- Mo2CoB2, (100)-oriented slab, thickness of about 11 Å, with substitution of the outermost Co by Rh: hybrid DFT (HSE06) E_vac − EF 4.43 eV
- Au5Sn2Sb2(0 1 0) (C2/m, No. 12), thickness t = 6.7 Å: DFT (PBEsol) (remark: doubtful: the cells may differ in a second way, such as a distortion that only some of them made, so their differences needn't come from the stated change) E_vac − EF 4.39 eV